Simulation summary

NaCl-type HgSe by PBEsol -> density of states within about 0.2 eV of the Fermi level 0.517 states/eV per atom, mean Fermi velocity 6.823 10⁵ m/s
Bi1 Li3 S4 [I4/mmm] by PET-MAD-S 1.6 (machine-learned potential) -> volume 18.9 Å³/atom